PbTiO3 (space group P21/m) | r2SCAN | computed minimum vertical band gap: 3.386 eV